Calculated properties

rhombohedral Li6WO6 (R-3), NSP calculation / r2SCAN / cell volume per atom 9.4 Å³ per atom
cubic ZrOS / at 0 K, r2SCAN+rVV10 / maximum r_ij^S 3.36 pm/V / maximum n³r (clamped) 62.7 pm/V / clamped n³r/ε in the optimal direction (ε parallel to the applied field) 3.73 pm/V
orthorhombic EuAl2S4 (Cccm) / r2SCAN / modulus of rigidity (G) 27 GPa / elastic modulus 66 GPa
cubic Zr3InC (Pm-3m) / r2SCAN / calculated density 6.97 g/cm³ / cohesion energy 6.06 eV atom⁻¹ / D(E_F) 0.453 per eV per atom
orthorhombic Rb2SiAs2 (Ibam) / r2SCAN / modulus of rigidity (G) 10 GPa / elastic modulus 27 GPa
Sr3Au2 (R-3) / r2SCAN / rms group velocity of electrons at the Fermi energy 3.50 10⁵ m/s / plasma frequency along the a axis 2.03 eV / plasma frequency along the b axis 2.03 eV / ω_p,c 2.71 eV
hexagonal Sc3Hf2Pb3 (P6_3/mcm) / r2SCAN / total magnetic moment per atom 0.00 μB/atom
tetragonal ordered Mg0.5Cd0.5S (P-4m2) / derived from AMSET without the carriers' screening of phonons (r2SCAN's bands fitted to HSE06's, with spin-orbit coupling), and from the phonons' Boltzmann equation (r2SCAN) / figure of merit zT at 600 K and optimal electron doping, with κ_l scaled from its 300 K value 0.0318